Relaxed structures from a DFT study of Y at the Σ13 (510)[001] symmetric tilt grain boundary in bcc Mo

They can include metastable forms and reference structures, such as a clean host or a free molecule. Learned potentials proposed many of the starting structures, and made any amorphous part.

A periodic cell (125 Mo and 1 Y atoms), relaxed in r2SCAN with the first 18 atoms held:
126
Lattice="4.7262 8.0329 0 -4.7262 8.0329 0 0 0 26.3832" pbc="T T T"
Mo -3.151 6.823 0
Mo 0 6.823 0
Mo 3.151 6.823 0
Mo -3.151 9.971 0
Mo 0 9.97 0
Mo 3.151 9.97 0
Mo 0 3.778 1.269
Mo -1.575 11.81 1.269
Mo 1.575 11.81 1.269
Mo 0 0.577 1.606
Mo -1.575 8.61 1.606
Mo 1.575 8.61 1.606
Mo 0 0.577 24.777
Mo -1.575 8.61 24.777
Mo 1.575 8.61 24.777
Mo 0 3.778 25.114
Mo -1.575 11.81 25.114
Mo 1.575 11.81 25.114
Mo -1.577 5.632 2.179
Mo 1.574 5.632 2.18
Mo -0.002 13.665 2.179
Mo -3.152 10.494 2.963
Mo -0.001 10.495 2.968
Mo 3.149 10.495 2.967
Mo -3.152 7.41 3.44
Mo 0 7.41 3.437
Mo 3.149 7.411 3.437
Mo -0.003 4.352 4.155
Mo -1.576 12.385 4.155
Mo 1.574 12.384 4.151
Mo -0.003 1.225 4.716
Mo -1.577 9.258 4.716
Mo 1.573 9.26 4.722
Mo -1.578 6.185 5.306
Mo 1.573 6.187 5.309
Mo -0.002 14.217 5.306
Mo -1.579 3.092 5.971
Mo 1.572 3.09 5.956
Mo -0.003 11.125 5.971
Mo -3.154 8.039 6.567
Mo -0.003 8.038 6.566
Mo 3.148 8.038 6.567
Mo -0.005 4.959 7.18
Mo -1.578 12.993 7.18
Mo 1.572 12.992 7.176
Mo -0.005 1.853 7.799
Mo -1.581 9.886 7.798
Mo 1.57 9.89 7.83
Mo -1.581 6.811 8.412
Mo 1.571 6.821 8.428
Mo -0.003 14.844 8.412
Mo -1.579 3.697 9.005
Mo 1.57 3.7 8.96
Mo -0.006 11.73 9.004
Mo -3.156 8.653 9.7
Mo -0.001 8.662 9.692
Mo 3.142 8.663 9.693
Mo -3.157 5.565 10.2
Mo -0.012 5.604 10.199
Mo 3.15 5.605 10.198
Mo -0.036 2.455 10.837
Mo -1.557 10.488 10.832
Mo 1.566 10.439 10.96
Mo -1.542 7.427 11.521
Mo -0.037 15.459 11.522
Mo 1.573 7.479 11.583
Mo -1.585 4.234 11.933
Mo 1.563 4.313 11.868
Mo -0.02 12.264 11.932
Mo -3.149 6.11 13.192
Mo -0.002 6.096 13.192
Mo 3.156 6.095 13.193
Mo 0.058 9.254 13.191
Mo 3.091 9.251 13.194
Y -3.152 9.442 13.192
Mo -1.554 4.234 14.453
Mo 1.589 4.313 14.517
Mo 0.011 12.268 14.454
Mo 1.583 7.479 14.801
Mo -1.533 7.428 14.861
Mo -0.028 15.459 14.863
Mo 1.587 10.439 15.423
Mo -1.537 10.489 15.547
Mo -0.017 2.455 15.551
Mo -3.141 5.565 16.184
Mo 0.003 5.605 16.186
Mo 3.165 5.604 16.186
Mo -3.143 8.652 16.684
Mo 0.011 8.662 16.691
Mo 3.154 8.662 16.691
Mo -1.565 3.698 17.381
Mo 1.583 3.7 17.424
Mo 0.006 11.729 17.381
Mo -1.57 6.813 17.972
Mo 1.582 6.823 17.956
Mo 0.008 14.845 17.972
Mo 0.006 1.853 18.586
Mo -1.57 9.887 18.585
Mo 1.581 9.891 18.554
Mo 0.004 4.96 19.203
Mo -1.569 12.993 19.203
Mo 1.581 12.992 19.206
Mo -3.145 8.039 19.817
Mo 0.005 8.037 19.817
Mo 3.157 8.038 19.817
Mo -1.569 3.092 20.413
Mo 1.582 3.09 20.428
Mo 0.006 11.125 20.414
Mo -1.57 6.184 21.078
Mo 1.581 6.187 21.076
Mo 0.005 14.217 21.078
Mo 0.004 1.223 21.667
Mo -1.57 9.256 21.667
Mo 1.58 9.259 21.661
Mo 0.003 4.353 22.228
Mo -1.57 12.385 22.228
Mo 1.58 12.385 22.232
Mo -3.148 7.411 22.945
Mo 0.004 7.411 22.947
Mo 3.153 7.412 22.947
Mo -3.148 10.494 23.421
Mo 0.003 10.495 23.416
Mo 3.153 10.496 23.416
Mo -1.575 5.632 24.205
Mo 1.577 5.632 24.204
Mo 0 13.665 24.204

A periodic cell (125 Mo and 1 Y atoms), relaxed in r2SCAN with the first 18 atoms held:
126
Lattice="4.7262 8.0329 0 -4.7262 8.0329 0 0 0 26.3832" pbc="T T T"
Mo -3.151 6.823 0
Mo 0 6.823 0
Mo 3.151 6.823 0
Mo -3.151 9.971 0
Mo 0 9.97 0
Mo 3.151 9.97 0
Mo 0 3.778 1.269
Mo -1.575 11.81 1.269
Mo 1.575 11.81 1.269
Mo 0 0.577 1.606
Mo -1.575 8.61 1.606
Mo 1.575 8.61 1.606
Mo 0 0.577 24.777
Mo -1.575 8.61 24.777
Mo 1.575 8.61 24.777
Mo 0 3.778 25.114
Mo -1.575 11.81 25.114
Mo 1.575 11.81 25.114
Mo -1.576 5.634 2.188
Mo 1.575 5.633 2.189
Mo -0.001 13.666 2.18
Mo -3.152 10.5 2.971
Mo 0 10.5 2.971
Mo 3.151 10.501 2.971
Mo -3.151 7.417 3.444
Mo 0 7.417 3.448
Mo 3.15 7.418 3.444
Mo 0 4.36 4.159
Mo -1.576 12.392 4.163
Mo 1.577 12.393 4.163
Mo 0 1.242 4.733
Mo -1.576 9.271 4.727
Mo 1.576 9.271 4.727
Mo -1.574 6.198 5.325
Mo 1.573 6.199 5.325
Mo 0 14.234 5.309
Mo -1.575 3.104 5.973
Mo 1.573 3.105 5.972
Mo -0.001 11.139 5.975
Mo -3.15 8.052 6.57
Mo -0.001 8.059 6.58
Mo 3.15 8.052 6.569
Mo -0.001 4.972 7.188
Mo -1.58 13.003 7.186
Mo 1.579 13.003 7.186
Mo -1.577 9.913 7.835
Mo 1.574 9.914 7.834
Mo -0.002 1.882 7.861
Mo -1.576 6.856 8.44
Mo 1.574 6.856 8.439
Mo -0.001 14.869 8.415
Mo -1.588 3.739 8.998
Mo 1.585 3.739 8.997
Mo -0.002 11.749 8.989
Mo -3.124 8.653 9.682
Mo -0.001 8.685 9.72
Mo 3.123 8.653 9.681
Mo -3.162 5.613 10.185
Mo -0.001 5.618 10.215
Mo 3.161 5.613 10.184
Mo -1.559 10.468 10.95
Mo 1.553 10.468 10.95
Y -0.003 2.433 11.313
Mo -1.577 7.516 11.602
Mo 1.579 7.519 11.602
Mo 0.001 15.462 11.566
Mo -1.751 4.417 11.936
Mo 1.743 4.42 11.933
Mo -0.004 12.297 11.885
Mo -3.167 6.083 13.205
Mo 0.002 6.106 13.19
Mo 3.17 6.081 13.205
Mo 0 9.27 13.165
Mo -3.058 9.143 13.448
Mo 3.058 9.141 13.45
Mo 0.006 12.251 14.441
Mo -1.534 4.225 14.459
Mo 1.545 4.224 14.458
Mo -1.563 7.431 14.824
Mo 1.572 7.429 14.825
Mo 0.004 15.445 14.861
Mo 0.004 2.353 15.412
Mo -1.569 10.422 15.426
Mo 1.579 10.421 15.426
Mo -3.147 5.538 16.174
Mo 0.003 5.538 16.182
Mo 3.155 5.537 16.174
Mo -3.147 8.626 16.692
Mo 0.003 8.632 16.675
Mo 3.153 8.625 16.692
Mo -1.57 3.664 17.372
Mo 1.577 3.664 17.371
Mo 0.003 11.693 17.374
Mo -1.573 6.782 17.951
Mo 1.577 6.781 17.951
Mo 0.002 14.813 17.958
Mo 0.003 1.827 18.544
Mo -1.574 9.863 18.549
Mo 1.579 9.862 18.549
Mo 0.003 4.925 19.196
Mo -1.573 12.96 19.194
Mo 1.579 12.96 19.194
Mo -3.148 8.01 19.808
Mo 0.002 8.012 19.803
Mo 3.153 8.01 19.809
Mo -1.573 3.069 20.404
Mo 1.579 3.069 20.404
Mo 0.002 11.101 20.407
Mo -1.572 6.165 21.067
Mo 1.578 6.166 21.068
Mo 0.003 14.197 21.069
Mo 0.003 1.208 21.653
Mo -1.573 9.241 21.656
Mo 1.578 9.241 21.656
Mo 0.002 4.335 22.223
Mo -1.574 12.368 22.221
Mo 1.578 12.368 22.221
Mo -3.149 7.401 22.94
Mo 0.002 7.401 22.939
Mo 3.152 7.401 22.94
Mo -3.149 10.485 23.412
Mo 0.002 10.485 23.413
Mo 3.152 10.486 23.412
Mo -1.575 5.627 24.2
Mo 1.577 5.627 24.2
Mo 0.001 13.66 24.198

A periodic cell (126 Mo and 1 Y atoms), relaxed in r2SCAN with the first 18 atoms held:
127
Lattice="4.7262 8.0329 0 -4.7262 8.0329 0 0 0 26.3832" pbc="T T T"
Mo -3.151 6.823 0
Mo 0 6.823 0
Mo 3.151 6.823 0
Mo -3.151 9.971 0
Mo 0 9.97 0
Mo 3.151 9.97 0
Mo 0 3.778 1.269
Mo -1.575 11.81 1.269
Mo 1.575 11.81 1.269
Mo 0 0.577 1.606
Mo -1.575 8.61 1.606
Mo 1.575 8.61 1.606
Mo 0 0.577 24.777
Mo -1.575 8.61 24.777
Mo 1.575 8.61 24.777
Mo 0 3.778 25.114
Mo -1.575 11.81 25.114
Mo 1.575 11.81 25.114
Mo -1.581 5.628 2.156
Mo 1.57 5.628 2.155
Mo -0.005 13.661 2.156
Mo -3.158 10.479 2.945
Mo 3.144 10.481 2.95
Mo -0.007 10.482 2.951
Mo -3.158 7.395 3.415
Mo -0.007 7.396 3.41
Mo 3.142 7.396 3.409
Mo -0.014 4.336 4.128
Mo -1.588 12.368 4.129
Mo 1.563 12.366 4.123
Mo -0.013 1.202 4.684
Mo -1.587 9.236 4.685
Mo 1.561 9.238 4.691
Mo -1.593 6.161 5.267
Mo 1.559 6.161 5.266
Mo -0.017 14.193 5.27
Mo -1.597 3.065 5.931
Mo 1.557 3.064 5.914
Mo -0.019 11.1 5.934
Mo -3.169 8.008 6.526
Mo -0.019 8.007 6.521
Mo 3.128 8.003 6.519
Mo -0.026 4.929 7.138
Mo -1.598 12.957 7.139
Mo 1.55 12.961 7.129
Mo -0.026 1.811 7.734
Mo -1.604 9.848 7.735
Mo 1.549 9.851 7.766
Mo -1.602 6.777 8.351
Mo 1.552 6.777 8.358
Mo -0.026 14.803 8.358
Mo -1.612 3.664 8.934
Mo 1.543 3.665 8.898
Mo -0.035 11.687 8.961
Mo -3.165 8.616 9.64
Mo -0.019 8.604 9.621
Mo 3.116 8.611 9.618
Mo -3.213 5.546 10.149
Mo -0.051 5.549 10.158
Mo 3.123 5.553 10.154
Mo -0.041 2.389 10.703
Mo -1.571 10.449 10.745
Mo 1.528 10.404 10.849
Mo -1.54 7.389 11.466
Mo 1.528 7.364 11.478
Mo -0.048 15.396 11.459
Mo -1.753 4.319 11.826
Mo 1.541 4.275 11.811
Mo -0.091 12.174 11.944
Mo 2.947 9.028 12.761
Mo 3.144 6.034 13.184
Mo -3.199 6.112 13.182
Mo -0.022 6.079 13.186
Y -2.945 9.363 13.164
Mo 0.186 9.326 13.302
Mo -0.387 3.014 13.373
Mo 0.051 12.296 14.486
Mo 1.629 4.351 14.59
Mo -1.681 4.521 14.697
Mo 1.603 7.476 14.821
Mo -1.492 7.487 14.914
Mo -0.03 15.499 14.876
Mo 1.663 10.464 15.463
Mo -1.488 10.539 15.619
Mo 0.078 2.472 15.776
Mo 3.178 5.647 16.223
Mo -3.193 5.674 16.277
Mo 0.039 5.679 16.254
Mo 0.059 8.706 16.724
Mo -3.087 8.679 16.755
Mo 3.183 8.685 16.757
Mo 0.02 11.767 17.425
Mo -1.562 3.751 17.475
Mo 1.616 3.752 17.504
Mo -1.547 6.869 18.038
Mo 1.608 6.866 18.015
Mo 0.018 14.888 18.034
Mo -1.547 9.918 18.636
Mo 1.598 9.929 18.601
Mo 0.026 1.886 18.673
Mo -1.552 13.027 19.249
Mo 0.021 5.002 19.251
Mo 1.594 13.029 19.259
Mo -3.128 8.07 19.863
Mo 0.023 8.071 19.859
Mo 3.166 8.068 19.859
Mo 0.02 11.155 20.447
Mo -1.56 3.12 20.461
Mo 1.595 3.12 20.477
Mo -1.561 6.209 21.117
Mo 1.591 6.211 21.116
Mo 0.013 14.241 21.114
Mo 0.013 1.241 21.704
Mo -1.559 9.277 21.696
Mo 1.588 9.28 21.688
Mo 0.011 4.374 22.256
Mo -1.562 12.403 22.256
Mo 1.587 12.403 22.261
Mo -3.141 7.42 22.969
Mo 0.009 7.423 22.971
Mo 3.158 7.422 22.972
Mo -3.145 10.502 23.439
Mo 0.007 10.505 23.431
Mo 3.157 10.504 23.433
Mo -1.571 5.639 24.229
Mo 1.579 5.638 24.23
Mo 0.004 13.671 24.228

A periodic cell (125 Mo and 1 Y atoms), relaxed in r2SCAN with the first 18 atoms held:
126
Lattice="4.7262 8.0329 0 -4.7262 8.0329 0 0 0 26.3832" pbc="T T T"
Mo -3.151 6.823 0
Mo 0 6.823 0
Mo 3.151 6.823 0
Mo -3.151 9.971 0
Mo 0 9.97 0
Mo 3.151 9.97 0
Mo 0 3.778 1.269
Mo -1.575 11.81 1.269
Mo 1.575 11.81 1.269
Mo 0 0.577 1.606
Mo -1.575 8.61 1.606
Mo 1.575 8.61 1.606
Mo 0 0.577 24.777
Mo -1.575 8.61 24.777
Mo 1.575 8.61 24.777
Mo 0 3.778 25.114
Mo -1.575 11.81 25.114
Mo 1.575 11.81 25.114
Mo -1.575 5.625 2.19
Mo 1.575 5.627 2.183
Mo -0.001 13.658 2.189
Mo -3.15 10.482 2.974
Mo 0.001 10.48 2.968
Mo 3.15 10.48 2.968
Mo -3.15 7.395 3.439
Mo 0.001 7.395 3.447
Mo 3.151 7.395 3.448
Mo 0.001 4.329 4.164
Mo -1.576 12.363 4.165
Mo 1.576 12.363 4.162
Mo 0.002 1.2 4.725
Mo -1.577 9.233 4.725
Mo 1.575 9.234 4.732
Mo -1.573 6.157 5.326
Mo 1.575 6.155 5.312
Mo -0.002 14.19 5.325
Mo -1.575 3.057 5.972
Mo 1.574 3.064 5.989
Mo -0.001 11.09 5.972
Mo -3.151 8.006 6.572
Mo 0.002 7.998 6.587
Mo 3.148 7.998 6.586
Mo 0.005 4.916 7.194
Mo -1.58 12.949 7.194
Mo 1.575 12.952 7.192
Mo 0 1.809 7.813
Mo -1.578 9.842 7.813
Mo 1.574 9.855 7.837
Mo -1.572 6.765 8.447
Mo 1.574 6.753 8.432
Mo -0.006 14.799 8.447
Mo -1.579 3.657 8.989
Mo 0.001 11.69 8.988
Mo 1.574 3.652 9.053
Mo -3.152 8.597 9.7
Mo 0.006 8.618 9.71
Mo 3.142 8.619 9.709
Mo -3.153 5.53 10.204
Mo -0.012 5.537 10.222
Mo 3.159 5.538 10.222
Mo -0.079 2.284 10.864
Mo -1.502 10.318 10.864
Mo 1.572 10.381 10.965
Mo -1.591 7.423 11.58
Mo 1.576 7.41 11.564
Mo 0.018 15.458 11.581
Mo -1.62 4.213 11.898
Mo 0.036 12.249 11.895
Y 1.572 3.936 12.222
Mo -3.149 6.056 13.197
Mo -0.029 6.179 13.217
Mo 3.184 6.179 13.217
Mo -0.007 9.324 13.217
Mo 3.155 9.323 13.219
Mo -3.152 9.115 13.34
Mo -1.51 4.288 14.444
Mo -0.053 12.32 14.443
Mo 1.58 4.455 14.68
Mo -1.577 7.469 14.816
Mo 1.58 7.558 14.803
Mo 0.011 15.5 14.817
Mo 0.019 2.425 15.385
Mo -1.585 10.459 15.385
Mo 1.58 10.515 15.397
Mo -3.147 5.604 16.18
Mo -0.016 5.647 16.223
Mo 3.174 5.648 16.223
Mo -3.148 8.7 16.679
Mo 0.001 8.707 16.657
Mo 3.155 8.707 16.659
Mo -1.569 3.723 17.368
Mo 1.578 3.729 17.416
Mo 0 11.756 17.369
Mo -1.579 6.853 17.959
Mo 1.578 6.869 17.964
Mo 0.008 14.885 17.959
Mo 0.002 1.886 18.536
Mo -1.574 9.92 18.535
Mo 1.577 9.923 18.537
Mo -0.001 4.982 19.205
Mo -1.571 13.014 19.205
Mo 1.578 13.011 19.195
Mo -3.149 8.06 19.808
Mo 0.001 8.067 19.807
Mo 3.154 8.067 19.807
Mo -1.573 3.114 20.405
Mo 1.578 3.108 20.414
Mo 0.004 11.147 20.405
Mo -1.574 6.205 21.07
Mo 1.578 6.208 21.066
Mo 0.004 14.237 21.07
Mo 0.001 1.244 21.652
Mo -1.571 9.277 21.651
Mo 1.578 9.277 21.653
Mo 0.001 4.366 22.224
Mo -1.573 12.399 22.224
Mo 1.578 12.398 22.219
Mo -3.149 7.421 22.936
Mo 0.001 7.422 22.94
Mo 3.153 7.422 22.939
Mo -3.149 10.503 23.413
Mo 0.002 10.504 23.413
Mo 3.152 10.504 23.412
Mo -1.576 5.635 24.2
Mo 1.576 5.636 24.199
Mo 0.001 13.668 24.2

A periodic cell (125 Mo and 1 Y atoms), relaxed in r2SCAN with the first 18 atoms held:
126
Lattice="4.7262 8.0329 0 -4.7262 8.0329 0 0 0 26.3832" pbc="T T T"
Mo -3.151 6.823 0
Mo 0 6.823 0
Mo 3.151 6.823 0
Mo -3.151 9.971 0
Mo 0 9.97 0
Mo 3.151 9.97 0
Mo 0 3.778 1.269
Mo -1.575 11.81 1.269
Mo 1.575 11.81 1.269
Mo 0 0.577 1.606
Mo -1.575 8.61 1.606
Mo 1.575 8.61 1.606
Mo 0 0.577 24.777
Mo -1.575 8.61 24.777
Mo 1.575 8.61 24.777
Mo 0 3.778 25.114
Mo -1.575 11.81 25.114
Mo 1.575 11.81 25.114
Mo -1.576 5.63 2.186
Mo 1.576 5.63 2.187
Mo 0 13.662 2.187
Mo -3.152 10.49 2.973
Mo -0.001 10.49 2.972
Mo 3.151 10.491 2.972
Mo -3.151 7.408 3.447
Mo 0 7.406 3.444
Mo 3.151 7.407 3.447
Mo 0 4.343 4.162
Mo -1.575 12.378 4.16
Mo 1.574 12.378 4.16
Mo -0.001 1.219 4.728
Mo -1.576 9.254 4.731
Mo 1.575 9.254 4.731
Mo -1.578 6.177 5.318
Mo 1.574 6.177 5.318
Mo -0.001 14.211 5.319
Mo -1.577 3.079 5.981
Mo 1.573 3.079 5.981
Mo -0.002 11.114 5.977
Mo -3.153 8.029 6.586
Mo -0.002 8.027 6.574
Mo 3.149 8.029 6.586
Mo -0.002 4.949 7.185
Mo -1.579 12.975 7.184
Mo 1.575 12.975 7.184
Mo -0.003 1.854 7.836
Mo -1.577 9.877 7.843
Mo 1.57 9.878 7.842
Mo -1.577 6.798 8.424
Mo 1.571 6.799 8.424
Mo -0.003 14.835 8.439
Mo -1.577 3.681 9.007
Mo 1.57 3.682 9.006
Mo -0.004 11.72 9.004
Mo -0.003 8.638 9.698
Mo -3.157 8.652 9.727
Mo 3.15 8.653 9.726
Mo -0.006 5.543 10.186
Mo -3.161 5.565 10.198
Mo 3.151 5.566 10.197
Mo -0.006 2.393 10.996
Mo -1.573 10.451 10.959
Mo 1.561 10.452 10.956
Mo -1.647 7.499 11.494
Mo 1.647 7.501 11.494
Mo 0 15.486 11.581
Mo -1.648 4.199 11.919
Mo 1.629 4.2 11.915
Mo -0.01 12.28 11.916
Mo -3.18 6.1 13.192
Mo 3.182 6.101 13.192
Y 0.001 6.16 13.192
Mo -3.147 9.259 13.191
Mo 3.142 9.259 13.192
Mo -0.002 9.397 13.189
Mo -1.628 4.201 14.47
Mo 1.649 4.2 14.467
Mo 0.012 12.279 14.469
Mo 0.007 15.486 14.803
Mo -1.64 7.5 14.891
Mo 1.653 7.5 14.889
Mo 0.009 2.394 15.386
Mo -1.558 10.451 15.425
Mo 1.577 10.451 15.426
Mo 0.007 5.543 16.198
Mo -3.15 5.566 16.188
Mo 3.163 5.565 16.187
Mo 0.005 8.638 16.686
Mo -3.148 8.652 16.657
Mo 3.159 8.651 16.658
Mo -1.567 3.681 17.378
Mo 1.579 3.682 17.378
Mo 0.006 11.72 17.381
Mo 0.005 14.837 17.945
Mo -1.568 6.8 17.961
Mo 1.579 6.8 17.96
Mo 0.004 1.855 18.547
Mo -1.569 9.879 18.54
Mo 1.578 9.879 18.541
Mo 0.005 4.949 19.198
Mo -1.573 12.975 19.199
Mo 1.581 12.976 19.199
Mo -3.147 8.029 19.798
Mo 0.004 8.028 19.81
Mo 3.155 8.029 19.798
Mo -1.571 3.079 20.404
Mo 1.58 3.079 20.404
Mo 0.004 11.114 20.407
Mo -1.572 6.177 21.066
Mo 1.58 6.176 21.066
Mo 0.004 14.212 21.064
Mo 0.004 1.218 21.655
Mo -1.572 9.253 21.652
Mo 1.58 9.253 21.652
Mo 0.003 4.344 22.221
Mo -1.571 12.378 22.223
Mo 1.578 12.378 22.223
Mo -3.149 7.409 22.938
Mo 0.002 7.407 22.94
Mo 3.154 7.409 22.938
Mo -3.149 10.491 23.411
Mo 0.002 10.491 23.412
Mo 3.154 10.491 23.411
Mo -1.574 5.63 24.198
Mo 1.577 5.63 24.197
Mo 0.002 13.663 24.197

A slab (125 Mo and 1 Y atoms), relaxed in r2SCAN with the first 18 atoms held:
126
Lattice="4.7262 8.0329 0 -4.7262 8.0329 0 0 0 38.15" pbc="T T F"
Mo -0.001 0.581 16.855
Mo -1.576 8.614 16.855
Mo 1.574 8.614 16.855
Mo -0.001 3.778 17.191
Mo -1.576 11.811 17.191
Mo 1.574 11.811 17.191
Mo -3.152 6.834 18.464
Mo -0.001 6.834 18.464
Mo 3.15 6.834 18.464
Mo -3.152 9.975 18.459
Mo -0.001 9.975 18.459
Mo 3.15 9.975 18.459
Mo -0.001 3.777 19.731
Mo -1.576 11.81 19.731
Mo 1.574 11.81 19.731
Mo -0.001 0.579 20.065
Mo -1.576 8.612 20.065
Mo 1.574 8.612 20.065
Mo -1.576 4.219 6.505
Mo 1.575 4.221 6.505
Mo -0.001 12.252 6.505
Mo -1.575 7.398 7.108
Mo 1.575 7.394 7.108
Mo -0.002 15.43 7.108
Mo -0.001 2.528 7.527
Mo -1.576 10.561 7.527
Mo 1.575 10.561 7.527
Mo -3.151 5.579 8.118
Mo -0.001 5.579 8.118
Mo 3.15 5.579 8.119
Mo -3.151 8.633 8.733
Mo -0.001 8.634 8.733
Mo 3.15 8.634 8.733
Mo -1.576 3.691 9.407
Mo 1.575 3.691 9.407
Mo -0.001 11.724 9.407
Mo -1.576 6.795 10.054
Mo 1.575 6.795 10.054
Mo -0.001 14.828 10.054
Mo -0.001 1.84 10.616
Mo -1.576 9.873 10.616
Mo 1.575 9.873 10.616
Mo -0.001 4.947 11.226
Mo -1.576 12.98 11.226
Mo 1.575 12.98 11.225
Mo -3.152 8.029 11.87
Mo -0.001 8.029 11.87
Mo 3.15 8.029 11.87
Mo -1.576 3.088 12.464
Mo 1.575 3.088 12.464
Mo -0.001 11.121 12.464
Mo -1.576 6.18 13.14
Mo 1.575 6.181 13.14
Mo -0.001 14.213 13.14
Mo -0.001 1.228 13.719
Mo -1.576 9.261 13.719
Mo 1.575 9.261 13.719
Mo -0.001 4.35 14.279
Mo -1.576 12.383 14.279
Mo 1.575 12.382 14.279
Mo -3.152 7.412 15.007
Mo -0.001 7.412 15.007
Mo 3.15 7.412 15.007
Mo -3.152 10.496 15.479
Mo -0.001 10.496 15.478
Mo 3.15 10.496 15.479
Mo -1.576 5.632 16.269
Mo 1.575 5.632 16.269
Mo -0.001 13.665 16.269
Mo -1.576 5.629 20.657
Mo 1.574 5.629 20.656
Mo -0.001 13.662 20.657
Mo -3.152 10.495 21.433
Mo -0.002 10.497 21.439
Mo 3.15 10.497 21.439
Mo -3.152 7.41 21.915
Mo -0.001 7.409 21.907
Mo 3.15 7.409 21.907
Mo -0.001 4.347 22.642
Mo -1.576 12.38 22.642
Mo 1.574 12.38 22.634
Mo 0 1.224 23.198
Mo -1.578 9.257 23.198
Mo 1.574 9.256 23.196
Mo -1.578 6.18 23.793
Mo 1.574 6.182 23.795
Mo 0 14.213 23.793
Mo -1.575 3.091 24.47
Mo 1.574 3.091 24.455
Mo -0.003 11.124 24.47
Mo -0.002 8.025 25.032
Mo 3.151 8.025 25.032
Mo -3.152 8.034 25.057
Mo -0.002 4.942 25.683
Mo -1.575 12.975 25.683
Mo 1.574 12.982 25.669
Mo 0.002 1.845 26.296
Mo -1.58 9.878 26.296
Mo 1.574 9.884 26.296
Mo -1.582 6.791 26.904
Mo 1.574 6.801 26.906
Mo 0.004 14.824 26.904
Mo -1.577 3.691 27.549
Mo 1.574 3.689 27.531
Mo -0.002 11.724 27.549
Mo -0.007 8.644 28.105
Mo 3.155 8.644 28.105
Mo -3.152 8.651 28.194
Mo -3.152 5.534 28.736
Mo -0.008 5.563 28.736
Mo 3.156 5.563 28.736
Mo -0.014 2.469 29.413
Mo -1.564 10.502 29.413
Mo 1.574 10.482 29.43
Mo -1.567 7.405 30.02
Mo 1.574 7.42 30.027
Mo -0.011 15.438 30.021
Mo -1.556 4.359 30.625
Mo 1.574 4.385 30.573
Mo -0.022 12.392 30.626
Mo -0.036 9.231 31.029
Mo 3.183 9.234 31.029
Mo -3.152 6.049 31.62
Mo 0.007 6.081 31.639
Mo 3.14 6.08 31.639
Y -3.152 9.418 31.818

A slab (125 Mo and 1 Y atoms), relaxed in r2SCAN with the first 18 atoms held:
126
Lattice="4.7262 8.0329 0 -4.7262 8.0329 0 0 0 38.15" pbc="T T F"
Mo -0.001 0.581 16.855
Mo -1.576 8.614 16.855
Mo 1.574 8.614 16.855
Mo -0.001 3.778 17.191
Mo -1.576 11.811 17.191
Mo 1.574 11.811 17.191
Mo -3.152 6.834 18.464
Mo -0.001 6.834 18.464
Mo 3.15 6.834 18.464
Mo -3.152 9.975 18.459
Mo -0.001 9.975 18.459
Mo 3.15 9.975 18.459
Mo -0.001 3.777 19.731
Mo -1.576 11.81 19.731
Mo 1.574 11.81 19.731
Mo -0.001 0.579 20.065
Mo -1.576 8.612 20.065
Mo 1.574 8.612 20.065
Mo -1.576 4.22 6.505
Mo 1.575 4.22 6.505
Mo 0 12.253 6.505
Mo -1.575 7.398 7.108
Mo 1.575 7.395 7.108
Mo -0.001 15.43 7.108
Mo 0 2.528 7.527
Mo -1.576 10.561 7.527
Mo 1.575 10.561 7.526
Mo -3.151 5.579 8.118
Mo -0.001 5.579 8.118
Mo 3.15 5.579 8.118
Mo -3.151 8.634 8.733
Mo 0 8.634 8.733
Mo 3.151 8.634 8.733
Mo -1.576 3.691 9.407
Mo 1.575 3.691 9.407
Mo 0 11.724 9.407
Mo -1.576 6.795 10.054
Mo 1.575 6.795 10.054
Mo -0.001 14.828 10.054
Mo -0.001 1.84 10.616
Mo -1.576 9.873 10.616
Mo 1.575 9.873 10.616
Mo -0.001 4.947 11.225
Mo -1.576 12.98 11.225
Mo 1.575 12.98 11.225
Mo -3.151 8.029 11.87
Mo -0.001 8.029 11.87
Mo 3.15 8.029 11.87
Mo -1.576 3.088 12.464
Mo 1.575 3.088 12.464
Mo -0.001 11.121 12.464
Mo -1.576 6.18 13.14
Mo 1.575 6.181 13.14
Mo -0.001 14.213 13.14
Mo -0.001 1.227 13.718
Mo -1.576 9.261 13.718
Mo 1.575 9.261 13.718
Mo -0.001 4.349 14.279
Mo -1.576 12.382 14.279
Mo 1.575 12.382 14.279
Mo -3.152 7.412 15.007
Mo -0.001 7.412 15.007
Mo 3.15 7.412 15.007
Mo -3.152 10.495 15.479
Mo -0.001 10.495 15.479
Mo 3.15 10.495 15.479
Mo -1.576 5.631 16.269
Mo 1.574 5.631 16.269
Mo -0.001 13.665 16.268
Mo -1.576 5.63 20.658
Mo 1.574 5.63 20.658
Mo -0.001 13.664 20.655
Mo -3.153 10.499 21.438
Mo -0.001 10.499 21.439
Mo 3.151 10.499 21.438
Mo -3.152 7.414 21.914
Mo -0.001 7.412 21.907
Mo 3.15 7.414 21.914
Mo -0.001 4.352 22.644
Mo -1.577 12.384 22.639
Mo 1.574 12.384 22.639
Mo -0.001 1.23 23.191
Mo -1.577 9.262 23.201
Mo 1.574 9.262 23.201
Mo -1.576 6.187 23.798
Mo 1.574 6.187 23.798
Mo -0.001 14.22 23.794
Mo -1.576 3.099 24.462
Mo 1.573 3.099 24.461
Mo -0.001 11.134 24.463
Mo -3.151 8.033 25.044
Mo -0.001 8.032 25.03
Mo 3.148 8.033 25.044
Mo -0.001 4.96 25.696
Mo -1.578 12.986 25.678
Mo 1.575 12.986 25.678
Mo -0.001 1.866 26.293
Mo -1.576 9.893 26.302
Mo 1.573 9.893 26.302
Mo -1.569 6.8 26.914
Mo 1.566 6.8 26.914
Mo -0.001 14.839 26.912
Mo -1.574 3.714 27.534
Mo 1.571 3.714 27.534
Mo -0.002 11.742 27.539
Mo -0.002 8.644 28.098
Mo -3.151 8.656 28.118
Mo 3.148 8.656 28.118
Mo -3.149 5.56 28.735
Mo 3.146 5.56 28.735
Mo -0.001 5.565 28.832
Mo -0.002 2.467 29.433
Mo -1.579 10.517 29.416
Mo 1.576 10.517 29.416
Mo -1.585 7.453 30.018
Mo 1.582 7.453 30.018
Mo -0.002 15.482 30.031
Mo -1.619 4.344 30.587
Mo 1.616 4.345 30.587
Mo -0.002 12.413 30.61
Mo -0.003 9.28 31.025
Mo -3.174 9.248 31.056
Mo 3.172 9.252 31.055
Mo -3.15 6.071 31.624
Mo 3.146 6.072 31.623
Y -0.002 6.186 32.322
